First-principles data

According to PBEsol, S substituting for Cl in Cs2TaClBr5 in I4mm (1 in 4) has a density of states within about 0.4 eV of the Fermi energy of 0.652 states/eV per atom.

At the PBEsol level, cubic VAu3 in Pm-3m (remark: doubtful) shows a density of states within about 0.4 eV of the Fermi energy of 1.007 states/eV per atom.

According to r2SCAN+rVV10+SOC, the neutral V_Zn defect in cubic LaAgZn2 in Fm-3m (supercell size: 32 atoms, reference: pure elements) (remark: doubtful) has an energy of formation of 0.6 eV.

According to LDA, the (001) face of orthorhombic NbRuP in Pnma (t_film = 10.7 Å) has a density of states within about 0.2 eV of the Fermi energy of 0.665 states/eV per atom.

According to r2SCAN, the (0001) face of hexagonal CrAl3 in P6_3/mmc (t_film = 6.8 Å) (remark: doubtful) has a work function of 4.3 eV.

At the HSE06 level, the (101) surface of Ba4Sr4Ca5 in I4/m (16.5 Å film) shows a calculated band gap of 0.0 eV.

According to vdW-DF3-opt1, the Zn_Ga defect in orthorhombic Sr5Ga2Bi in Fmmm (substituted fraction x = 1/8) (remark: doubtful: it includes the strain energy of another functional's geometry) has a substitutional energy of 0.6 eV.

According to PBEsol, orthorhombic BaCaAl4Se4Te4 in C222 has a calculated band gap of 2.0 eV.